Q: What does GGA-PBEsol give for the Pd_Pt defect (site 2 of 4) in Ca2HfPt7P3 (space group F222, #22) (1 in every 14 substituted)?
A: The density of states within about 0.4 eV of the Fermi energy is 0.335 states/eV per atom.

Task: estimate the HISS result for the Mg_Sn defect in Pd2Sn (space group Pnma, #62) (1 in every 8 substituted).
Answer: density of states within about 0.4 eV of the Fermi energy 0.237 states/eV per atom

Q: What does SCAN+rVV10 give for IrSn4 (space group P4/nbm, #125)?
A: The density of states within about 0.4 eV of the Fermi energy is 0.326 states/eV per atom.

Q: What does r²SCAN+rVV10+SOC give for Pt2SnSb3 (space group Pm)?
A: The density of states within about 0.4 eV of the Fermi energy is 0.237 states/eV per atom.

Q: What does r²SCAN+SOC give for LaNb2Al4 (space group I4/mmm, #139)?
A: The density of states within about 0.4 eV of the Fermi energy is 0.678 states/eV per atom.

Task: estimate the r²SCAN result for the Sn_Pd defect (site 2 of 2) in D022 TaPd3 (1 in every 27 substituted).
Answer: density of states within about 0.4 eV of the Fermi energy 0.450 states/eV per atom

Task: estimate the HSE result for Al substituting for Ga in TiNbGaC (space group P63mc) (12.5% Al).
Answer: density of states within about 0.4 eV of the Fermi energy 0.244 states/eV per atom

Task: estimate the r²SCAN+D3(BJ) result for Ca2Zn4GeSi3 (space group C222).
Answer: density of states within about 0.4 eV of the Fermi energy 0.164 states/eV per atom

Task: estimate the LDA result for Ti2RuNiGe2 (space group Pmn21, #31).
Answer: density of states within about 0.4 eV of the Fermi energy 0.695 states/eV per atom

Task: estimate the HSE12 result for the Au_Pt defect (10-fold site) in Pt3Si (space group Pnma, #62) (4.17% Au doping).
Answer: density of states within about 0.4 eV of the Fermi energy 0.206 states/eV per atom

Task: estimate the GGA-PBEsol result for Mg2AuAg (space group Fm-3m, #225).
Answer: density of states within about 0.4 eV of the Fermi energy 0.273 states/eV per atom

Task: estimate the HISS result for the In_Co defect in Co3Si (space group P63/mmc, #194) (1 in every 18 substituted).
Answer: density of states within about 0.4 eV of the Fermi energy 0.325 states/eV per atom

Q: What does HSE12 give for Y3Rh4In7 (space group P-1, #2)?
A: The density of states within about 0.4 eV of the Fermi energy is 0.403 states/eV per atom.

Task: estimate the r²SCAN+D3(BJ) result for Bi substituting for Ta in 2H-TaS2 (space group P63/mmc) (25% Bi).
Answer: density of states within about 0.4 eV of the Fermi energy 0.622 states/eV per atom

Q: What does r²SCAN+SOC give for W3MoSi8 (space group P4/mmm, #123)?
A: The density of states within about 0.4 eV of the Fermi energy is 0.103 states/eV per atom.

Q: What does HLE17 give for the V_Cr× defect (next to 3 Cr, 5 Mo and 6 W) in WMoCr (space group P3m1, #156) (36-atom supercell)?
A: The density of states within about 0.4 eV of the Fermi energy is 0.748 states/eV per atom.

Task: estimate the HSE result for the V_Hf× defect in HfZrCGe (space group P-6m2, #187) (32-atom supercell).
Answer: density of states within about 0.4 eV of the Fermi energy 0.246 states/eV per atom

Task: estimate the OFR2 result for a neutral Sc vacancy in ScNi2Zn (space group P4/mmm) (32-atom cell).
Answer: density of states within about 0.4 eV of the Fermi energy 0.482 states/eV per atom

Q: What does r²SCAN-L give for CrRuIr6 (space group P4/mmm, #123)?
A: The density of states within about 0.4 eV of the Fermi energy is 0.942 states/eV per atom, the spin polarization near the Fermi level is 6.56 % and the largest single-site spin moment (m_max) is 2.097 μB.

Task: estimate the GGA-PBEsol result for the Au_Sn defect in Cu3Au-type Pt3Sn (1 in every 8 substituted).
Answer: density of states within about 0.4 eV of the Fermi energy 0.503 states/eV per atom

Q: What does GAM give for CaPt4Ge2 (space group P42/mnm, #136)?
A: The density of states within about 0.4 eV of the Fermi energy is 0.417 states/eV per atom.

Q: What does vdW-DF-cx give for La4NiPt3Sn2 (space group Cm, #8)?
A: The density of states within about 0.4 eV of the Fermi energy is 0.669 states/eV per atom.

Task: estimate the r²SCAN result for MoWRh6Al4 (space group I4/mmm).
Answer: density of states within about 0.4 eV of the Fermi energy 0.378 states/eV per atom, G_Hill 140.2 GPa, Hill Young's modulus E_H 352.9 GPa, excess enthalpy over a mechanical mixture of P4/mmm WRh3Al2 and P4/mmm MoRh3Al2 -1.643 meV per atom, isotropic Poisson ratio (VRH) 0.259 and longitudinal sound velocity v_l (polycrystalline) 6.495 km s⁻¹

Task: estimate the EV93 result for the Mg_Ag defect (12-fold site) in LaAg8Zn4 (space group I4/mmm, #139) (6.25% Mg doping).
Answer: density of states within about 0.4 eV of the Fermi energy 0.407 states/eV per atom

Task: estimate the HSE result for the In_Ru defect (14-fold site) in Ru2PtNiAl4 (space group P4mm, #99) (1 in every 8 substituted).
Answer: density of states within about 0.4 eV of the Fermi energy 0.213 states/eV per atom

Task: estimate the rMS-RPBEl result for Mg4IrCu (space group I422, #97).
Answer: density of states within about 0.4 eV of the Fermi energy 0.286 states/eV per atom

Task: estimate the r²SCAN+SOC result for the As_S defect in AuCu2GaS4 (space group I-42m, #121) (1 in every 16 substituted).
Answer: density of states within about 0.4 eV of the Fermi energy 0.546 states/eV per atom

Task: estimate the rSCAN result for B2 IrAl.
Answer: density of states within about 0.4 eV of the Fermi energy 0.340 states/eV per atom

Q: What does HSE give for K substituting for La (9-fold site) in La8As5P (space group I-4) (1 in 16)?
A: The density of states within about 0.4 eV of the Fermi energy is 0.659 states/eV per atom.

Q: What does GGA-PBEsol give for Ti4CO3 (space group Pm-3m)?
A: The density of states within about 0.4 eV of the Fermi energy is 0.553 states/eV per atom and the maximum zone-centre vibrational frequency of the computational cell is 610.6 cm-1.

Q: What does HSE12s give for the Cd_Mg defect in MgScCu2 (space group Fm-3m, #225) (1 in every 8 substituted)?
A: The density of states within about 0.4 eV of the Fermi energy is 0.546 states/eV per atom.

Q: What does GGA-PBEsol give for PdFePt5 (space group Cm)?
A: The density of states within about 0.4 eV of the Fermi energy is 1.153 states/eV per atom, the spin polarization near the Fermi level is -9.68 % and the largest single-site spin moment (m_max) is 3.090 μB.